{"formula": "amorphous ternary oxide containing gallium and zinc in a mole ratio of 1 to 1", "case": "O atom (bonded to 2 Ga and 1 Zn; 3.70 Å from the defect) at an O vacancy holding two H (charge 0; as two H on metals; the missing O was bonded to 2 Ga and 1 Zn; nearest metals Ga at 1.7 Å, Ga at 2.0 Å, Zn at 2.4 Å, Zn at 3.0 Å and Zn at 3.3 Å)", "xc": "DFT (r2SCAN)", "remark": "such values missed their lab check; a learned potential made the glass", "¹⁷O quadrupolar coupling constant C_Q [MHz]": 4.74, "quadrupolar asymmetry parameter ηQ": 0.62}
{"formula": "amorphous In-Ga-Zn oxide (In:Ga:Zn = 4:1:1)", "case": "O atom (bonded to 1 In, 1 Ga and 1 Zn; to 2 In, 1 Ga and 1 Zn without the defect; 2.66 Å from the defect) at an O vacancy holding one H (charge -1; as H on metal; the missing O was bonded to 3 In; nearest metals In at 1.4 Å, In at 2.2 Å, In at 2.6 Å, In at 3.6 Å and Ga at 3.8 Å)", "xc": "LAK on r2SCAN geometries", "remark": "such values missed their lab check; a learned potential made the glass; metals trap two of the electrons, and in HSE06 such forms are almost never as stable as charge +1; includes a lasting rearrangement of the glass", "¹⁷O quadrupolar coupling constant C_Q [MHz]": 4.71}
{"formula": "a-InGaZnO4 obtained at a quenching rate of 3 K ps⁻¹", "case": "O atom (bonded to 1 In, 1 Ga and 1 Zn; 3.65 Å from the defect) at an O vacancy (charge +2; the missing O was bonded to 1 In and 1 Ga; nearest metals In at 2.3 Å, Zn at 2.9 Å, Ga at 3.1 Å, In at 3.2 Å and In at 3.3 Å)", "xc": "DFT (r2SCAN)", "remark": "such values missed their lab check; a learned potential made the glass; includes a lasting rearrangement of the glass", "¹⁷O quadrupolar coupling constant C_Q [MHz]": -3.34, "quadrupolar asymmetry parameter ηQ": 0.40}
{"formula": "amorphous In-Ga-Zn oxide (In:Ga:Zn = 2:3:1)", "case": "O atom (bonded to 1 In and 2 Ga at 1.86 to 2.12 Å), defect-free, quenched sample 6", "xc": "r2SCAN with semicore states", "remark": "such values missed their lab check; a learned potential made the glass", "¹⁷O quadrupolar coupling constant C_Q [MHz]": 3.19}